Calculated properties

ordered Ta₁.₅Nb₀.₅SnO₆ (space group #1) by MACE-MPA-0 (machine-learned potential) → formation energy -2.6 eV atom⁻¹
V₃Mo₅ (space group #123), substitutional Ti impurity at the vanadium site (site 1 of 2), 1/12 substitution by r2SCAN → substitution energy 0.0 eV
Al₂GeO₅ (space group #63) by MACE-MPA-0 (machine-learned potential) → VRH shear modulus G 96.20 GPa, aggregate Young's modulus Y (VRH) 246.1 GPa, Poisson's ratio from the Hill-averaged bulk and shear moduli 0.279, isotropic aggregate VP 8.631 km s⁻¹, transverse acoustic velocity vT in polycrystalline form 4.777 km s⁻¹, Debye temperature (elastic) 731.3 K
GaAlSTeSe (space group #1) by HSE06 → theoretical band-gap energy 3.0 eV
ZrTaAg (space group P4/nmm) by r2SCAN+rVV10 → electronic DOS in a window of about ±0.2 eV centered on the Fermi energy 0.859 states/eV per atom
Ag₇Al (space group #12), neutral Ag vacancy (next to 10 Ag and 2 Al), supercell of 32 atoms by LDA → electronic DOS in a window of about ±0.4 eV centered on the Fermi energy 0.293 states/eV per atom
HfNb₂VO₈ (space group #65) by r2SCAN → electronic DOS in a window of about ±0.4 eV centered on the Fermi energy 0.177 states/eV per atom, spin polarisation near the Fermi level 89.63 %, maximum local spin moment 1.676 μ_B
ordered Hf₀.₇₅Ti₀.₂₅S₂ (space group #166) by HSE06+D3 → V/N 22 A^3/atom